First-principles data

compound	symmetry	system	method	remark	result
fully dehydroxylated, siloxane-bridged α-quartz SiO2(0001) following uptake of 7.0 HCl/nm² on the clean surface	-	1.44 nm² supercell	rev-vdW-DF2//r2SCAN+rVV10	a rebuilt layer, which a real surface needn't reach	change in the vacuum level from the unmodified surface, with potentials aligned deep in the slab -0.56 eV
step in which adsorbed Mo(OH)Cl3 and adsorbed H react to give adsorbed MoCl3 and adsorbed H2O on Mo(110)	-	-	rev-vdW-DF2	this method puts whole depositions too far uphill	reaction energy relative to isolated adsorbed species, without coadsorbate interactions 1.84 eV
amorphous gallium-zinc oxide (1:1 Ga:Zn)	-	O atom (bonded to 2 Ga and 1 Zn; 3.47 Å from the defect) at an O vacancy (charge 0; the missing O was bonded to 2 Ga and 2 Zn; nearest metals Zn at 1.7 Å, Ga at 1.8 Å, Ga at 1.8 Å, Zn at 2.6 Å and Zn at 3.1 Å)	DFT-r2SCAN	not checked against measurements; a learned potential made the glass; with the core hole its sign may differ	O 1s XPS binding energy shift (initial-state approximation) referenced to the mean of all O sites in the defect-free film 0.28 eV; initial-state O 1s core-level binding energy shift relative to the same atom in the defect-free structure -0.11 eV
amorphous indium-zinc oxide (1:2 In:Zn)	-	In atom (with a share of the trapped electrons; neighbours O at 2.15, 2.21, 2.24 and 2.62 Å; nearest metal Zn at 2.62 Å; 3.01 Å from the defect) at interstitial H (charge -1; as a hydroxyl; nearest metals Zn at 2.3 Å, Zn at 2.6 Å, Zn at 2.6 Å, Zn at 2.6 Å and Zn at 2.7 Å)	DFT-r2SCAN	not checked against measurements; a learned potential made the glass; it may ionize in a larger cell; metals trap two of the electrons, and in HSE06 such forms are almost never as stable as charge +1; without the cell's charged background, about 0.2 eV higher per unit of positive charge; with the core hole its sign may differ	In 1s XPS binding energy shift (initial-state approximation) referenced to the mean of all In sites in the defect-free film 0.39 eV; initial-state In 1s core-level binding energy shift relative to the same atom in the defect-free structure 0.12 eV
β-Si3N4(0001) with 6.0 NH2 and 6.0 NH per nm²	-	surface N atom (bonded to 3 Si, and to Hf of the adsorbate; 1.2 Å below the adsorbate-free surface's top heavy atom) beside the adsorbed product of the step N-H* + N-Hf(NMe2)3* → (N)2Hf(NMe2)2* + HNMe2 (earlier: Hf(NMe2)4 binds at N-H and loses NMe2 as HNMe2), coverage 0.67 per nm²	r2SCAN+rVV10	the product may have lower forms	length of the shortest nitrogen–silicon bond 1.75 Å; maximum bond distance r_max(N–Si) 1.77 Å; N–Hf(ads) bond length 2.49 Å
diamond cubic Si	Fd-3m	Al on Si's site next to interstitial C, charge -1, Cs symmetry, local vibrational mode: the 3rd highest of 3, mostly of atoms other than the defect's C	RPBE at r2SCAN's lattice	-	harmonic frequency calculated in the 64-atom host supercell with one k-point 530 cm^-1
CoSi	P213	Fe on Si's site	DFT-r2SCAN	-	ΔV_rel, 216-site supercell 3.1 Å³; minimum interatomic distance between the defect atom and Co 2.38 Å; Bader net charge of the iron atom forming the defect 0.52 e; Fe defect site moment along the supercell's total magnetic moment 3.03 μB
unsupported (110) nanosheet comprising 12 cationic layers of orthorhombic Pca21-HfO2	-	polar c axis, bare surfaces	one-shot HSE06 on r2SCAN+rVV10 orbitals and geometries	not checked against measurements	surface energy γ (mean of both faces) 1.7 J/m²; total energy relative to the bulk m-phase (P21/c) 389.4 meV per cation; ΔE_bulk of the parent phase relative to the m-phase (P21/c) 71.9 meV per cation